r2SCAN predicts that ZrCoNiSn [F-43m] has an electrons per atom (filled shells, Zr 4d) of 3.3, a band centre from the Fermi level (filled shells, Zr 4d) of -3.03 eV, an electrons per atom (filled shells, Co 3d) of 7.8, a band centre from the Fermi level (filled shells, Co 3d) of -2.61 eV, an electrons per atom (filled shells, Ni 3d) of 8.9 and a band centre from the Fermi level (filled shells, Ni 3d) of -2.32 eV.
r2SCAN predicts that perovskite strontium hafnium sulfide [Pnma, orthorhombic] has a shear modulus of 43.3 GPa, a Young's modulus of 110 GPa, a Poisson ratio of 0.27, a density of 5.17 g/cm³, a hydrostatic bulk modulus of 78.1 GPa and a universal anisotropy index of 0.31.
HSE06 gives rhombohedral CoHPO$_4$·H$_2$O [R-3, rhombohedral] a computed least direct gap of 4.85 eV.
r2SCAN+rVV10 gives triclinic C$_7$H$_6$N$_6$O$_6$ [P-1, triclinic] an energy above hull of 537 meV/atom, a cohesive energy of 4.70 eV/atom and a density of 1.88 g/cm³.
r2SCAN gives tetragonal Ti$_4$CoZn intermetallic [P4/mmm, tetragonal] a largest spin moment within a sphere of 1.24 μB.
r2SCAN gives orthorhombic LaIrIn intermetallic [Pnma, orthorhombic] a bulk modulus of 103 GPa.
r2SCAN+U gives Sr3Mn4O12 [P-3m1] a volume of 12.3 Å³ per atom.
r2SCAN+rVV10 gives Rb2CaUSe4 [P2/m] an other spins edge below the valence band top of 1.17 eV and an other spins edge above the conduction band bottom of 0.94 eV.